In2LaMg2YZn4 in C222, orthorhombic by PBEsol → mean atomic volume 21 Å3/atom